[PBEsol ΔSCF on r2SCAN+rVV10 geometries] hydroxylated α-Al2O3(0001) surface with 15.3 bridging OH groups per nm², C atom (bonded to 3 H and Ga; one of 3 alike) of intact adsorbed GaMe3, surface coverage 0.73 nm⁻² (remark: its lab check passed, but had no case like this): C 1s XPS binding energy referred to the vacuum level of the surface before adsorption and calibrated to a single measured peak = 288.09 eV
[RPBE ΔSCF on r2SCAN+rVV10 geometries] bare Ir(111), C atom (in C9H15Pt; bonded to 3 C and Pt) of the adsorbed product of the step Pt(MeCp)Me3 → C9H15Pt* + H* (Pt(MeCp)Me3 dissociates at a C-H bond of the ring's methyl), coverage 0.98 per nm² (remark: its lab check passed, but had no case like this; the product may have lower forms): binding energy E_b of the carbon 1s level with respect to the Fermi energy after calibration to one experimental line = 285.02 eV
[RPBE ΔSCF on r2SCAN+rVV10 geometries] (2×2)-O_hcp/Ru(0001) at θ_O = 0.25, C atom (bonded to O and 2 C) of intact adsorbed acetone, surface coverage 0.99 nm⁻²: binding energy E_b of the carbon 1s level with respect to the Fermi energy after calibration to one experimental line = 285.71 eV
[r2SCAN ΔSCF on r2SCAN+rVV10 geometries] clean Rh(111) surface, C atom (bonded to 3 H and N; one of 6 alike) of intact adsorbed SiH(NMe2)3, surface coverage 1.01 nm⁻² (remark: its lab check passed, but had no case like this; partly dissociated, with a bond stretched by over 18%; at best metastable, as a reacted form is lower): binding energy E_b of the carbon 1s level with respect to the Fermi energy after calibration to one experimental line = 284.92 eV
[PBEsol ΔSCF on r2SCAN+rVV10 geometries] α-cristobalite SiO2(101) surface with 4.9 single silanol groups per nm², C atom (in C7H12NZr; bonded to H, 2 C and Zr; one of 5 alike) of the adsorbed product of the step O-Zr(C5H5)(NMe2)2* → O-ZrH(C5H5)(NMe2)* + MeN=CH2 (earlier: ZrCp(NMe2)3 binds at O-H and loses NMe2 as HNMe2), surface coverage 0.61 nm⁻² (remark: its lab check passed, but had no case like this; the product may have lower forms): C 1s XPS binding energy referred to the vacuum level of the surface before adsorption and calibrated to a single measured peak = 290.42 eV
[r2SCAN ΔSCF on r2SCAN+rVV10 geometries] bare non-crystalline InGaZnO4, C atom (bonded to H, 2 C and Pt; one of 3 alike) of intact adsorbed Pt(MeCp)Me3, surface coverage 0.86 nm⁻² (remark: its lab check passed, but had no case like this; one small patch, and a learned potential made the glass): C 1s XPS binding energy referred to the vacuum level of the surface before adsorption and calibrated to a single measured peak = 290.75 eV
[RPBE ΔSCF on r2SCAN+rVV10 geometries] bare Mo(110), C atom (in CO; bonded to O, and to 3 Mo of the surface) of the adsorbed product of the step Mo(CO)6 → Mo(CO)5* + CO*, coverage 0.89 per nm² (remark: its lab check passed, but had no case like this; the product may have lower forms): binding energy E_b of the carbon 1s level with respect to the Fermi energy after calibration to one experimental line = 284.51 eV
[PBEsol ΔSCF on r2SCAN+rVV10 geometries] pristine AlN(10-10), C atom (bonded to 3 H and Al, and to Al of the surface) of intact adsorbed AlMe2Cl, surface coverage 1.08 nm⁻² (remark: its lab check passed, but had no case like this; at best metastable, as a reacted form is lower): C 1s XPS binding energy referred to the vacuum level of the surface before adsorption and calibrated to a single measured peak = 289.35 eV